Compound; Symmetry; Case; Functional; Result
tetragonal Cu3AsS4; I-42m, #121; Bi incorporated on the S sublattice, 1 in every 16 substituted; r²SCAN+SOC; DOS within ~0.4 eV of EF 0.266 states/eV per atom
tetragonal Ru3Nb2Ca; P4/mmm, #123; W incorporated on the Nb sublattice, 1 in every 8 substituted; HISS; DOS within ~0.4 eV of EF 0.554 states/eV per atom
Mo3Ni2N; P4132; -; WC; DOS within ~0.4 eV of EF 0.644 states/eV per atom
monoclinic ZnLi2Cu2Au4; C2/m, #12; -; r²SCAN+SOC; "DOS within ~0.4 eV of EF 0.261 states/eV per atom; mixing enthalpy with respect to C2/m Au4Cu2Zn3 and C2/m Au4Cu2Li3 -11.07 meV atom⁻¹"
cubic PtCaSi; P213, #198; Sn incorporated on the Si sublattice, 1 in every 16 substituted; r2SCAN; DOS within ~0.4 eV of EF 0.281 states/eV per atom
monoclinic SnAuPt4; P21/m, #11; -; HSE06; DOS within ~0.4 eV of EF 0.367 states/eV per atom
antiperovskite InSc3N; -; -; OFR2; DOS within ~0.4 eV of EF 0.470 states/eV per atom
BaRh2GaAs; I4mm; Al substituting for Ga, 1 in 5; HSEsol; DOS within ~0.4 eV of EF 0.235 states/eV per atom
pyrite-type PdSe2; -; Mo incorporated on the Pd sublattice, 1 in every 8 substituted; TASK; DOS within ~0.4 eV of EF 0.540 states/eV per atom
orthorhombic AlAgRuMo5; Pmm2, #25; neutral interstitial O atom, 32-atom simulation cell; vdW-DF3-opt2; DOS within ~0.4 eV of EF 0.591 states/eV per atom
hexagonal PdCo3; P-6m2, #187; -; PBEsol; "DOS within ~0.4 eV of EF 0.999 states/eV per atom; electron spin polarization in an energy window around EF -59.28 %; largest local spin magnetic moment μ_spin 1.729 μ_B"
hexagonal RhMn3Nb2; P63/mmc, #194; Cu incorporated on the Rh sublattice, 1 in every 6 substituted; GAM; DOS within ~0.4 eV of EF 1.140 states/eV per atom
monoclinic Pt2TaS2Se4; Cm, #8; -; HSE06+D3(BJ); DOS within ~0.4 eV of EF 0.311 states/eV per atom
orthorhombic Zr4SiC2; Cmcm, #63; -; AM05; DOS within ~0.4 eV of EF 0.504 states/eV per atom
monoclinic Cu2Ru3TaTi4; Cm, #8; neutral Cu on the Ru site (site 1 of 3), 30-atom simulation cell; SG4; DOS within ~0.4 eV of EF 0.720 states/eV per atom
rutile VO2; -; La incorporated on the vanadium sublattice, 1 in every 8 substituted; PBEsol; "DOS within ~0.4 eV of EF 0.452 states/eV per atom; electron spin polarization in an energy window around EF 72.71 %; M_tot per cell 5.999 μ_B; largest local spin magnetic moment μ_spin 1.089 μ_B"
TiV; P4/nmm; Zr substituting for Ti, 1 in 16; HSE03; DOS within ~0.4 eV of EF 1.089 states/eV per atom
tetragonal PdCu2GeSe4; I-42m, #121; P incorporated on the Se sublattice, 1 in every 16 substituted; r2SCAN; DOS within ~0.4 eV of EF 0.532 states/eV per atom
rhombohedral ZnFeO3; R-3, #148; Cu incorporated on the Zn sublattice, 1 in every 8 substituted; PBEsol; "DOS within ~0.4 eV of EF 0.526 states/eV per atom; electron spin polarization in an energy window around EF -87.01 %; M_tot per cell 17 μ_B; largest local spin magnetic moment μ_spin 1.645 μ_B"
L10 IrNb; -; As incorporated on the Ir sublattice, 1 in every 16 substituted; PBEsol; DOS within ~0.4 eV of EF 0.760 states/eV per atom
orthorhombic Ti8SiGeC4S2; Imm2, #44; -; LDA; DOS within ~0.4 eV of EF 0.373 states/eV per atom
monoclinic ScYLa2; Cm, #8; neutral Y vacancy, 36-atom simulation cell; LDA; DOS within ~0.4 eV of EF 1.409 states/eV per atom
orthorhombic Au5Pt5Ba2; Pmmm, #47; Sr incorporated on the Ba sublattice (next to 6 Au and 12 Pt), 1 in every 4 substituted; HSE06; DOS within ~0.4 eV of EF 0.320 states/eV per atom
YbAgO2; R-3m; neutral O interstitial, 28-atom cell; r²SCAN+D3(BJ); DOS within ~0.4 eV of EF 2.267 states/eV per atom